Calculated properties

With PET-OMat-S (machine-learned potential), we obtain for Al4 As1 In8 P6 Sb5 (Cm) a formation enthalpy of -0.19 eV/atom.
Calculations on Rh3 Ti2 (001) (I4/mmm) (14.9 Å thick film) with PET-OMAD-S (machine-learned potential) yield a surface energy σ of 1.69 J m-2.
Calculations on Au substituting for Pd in Pd2Cu3 (C2/m) (1 in 12) with PBEsol yield a substitution energy E_sub of 0.10 eV.
Calculations on Al5 Co1 Cu4 (100) (C2/m) (20.0 Å thick film) with SG4 yield a DOS within ~0.2 eV of E_F of 0.395 states/eV per atom.
With HISS+SOC, we obtain for the (100) surface of La4RuIr (Cmmm) (18.8 Å film) a calculated energy gap of 0.00 eV.
Calculations on Ir1 P1 Sb1 (010) (P2_1/c) (12.3 Å thick film) with TM yield a calculated energy gap of 0.20 eV.
Calculations on a silicon-on-arsenic substitution (SiAs) in As2 Mg1 Pd7 Te2 (I4/mmm) (1-in-4 replacement) with r2SCAN+SOC (remark: doubtful: it includes the strain energy of another functional's geometry) yield a substitution energy E_sub of 0.10 eV.
Calculations on a bismuth-on-tantalum substitution (BiTa) in Sn1 Ta3 (Pm-3n) (1-in-24 replacement) with r2SCAN+SOC (remark: doubtful: it includes the strain energy of another functional's geometry) yield a substitution energy E_sub of 2.04 eV.
Calculations on the (100) surface of MgAg2GeO4 (I-4) (12.5 Å film) with HSE12s yield a CBM depth below vacuum of 5.22 eV.
Calculations on Ag2 Ge1 Te3 (Cm) with WC yield a DOS within ~0.4 eV of E_F of 0.293 states/eV per atom.
With PET-MAD-S 1.6 (machine-learned potential), we obtain for Au1 Nb8 (100) (I4/mmm) (4.8 Å thick film) a surface energy σ of 2.90 J m-2.
Calculations on a lead-on-tin substitution (PbSn) in wurtzite-stannite Ag2HgSnSe4 (1-in-4 replacement) with HSE06 yield a calculated largest spacing between adjacent energy levels near the Fermi level of 0.311 eV and a calculated occupied-unoccupied gap of 0.311 eV.
With LDA, we obtain for C3 Ge3 Pb3 Sn1 (R3m) (remark: doubtful: it includes the strain energy of another functional's geometry) a formation enthalpy of 1.07 eV/atom.
Calculations on Cu5 Rh1 (P4/mmm) with optPBE-vdW yield a DOS within ~0.2 eV of E_F of 0.659 states/eV per atom.
With HISS, we obtain for beta-K2SO4-type Ba2SiO4 a calculated largest spacing between adjacent energy levels near the Fermi level of 7.229 eV and a calculated occupied-unoccupied gap of 7.229 eV.
Calculations on a vanadium-on-tantalum substitution (next to 4 Mo and 4 Ta) in Mo1 Ta7 (P-1) (1-in-28 replacement) with PBEsol yield a DOS within ~0.4 eV of E_F of 1.210 states/eV per atom.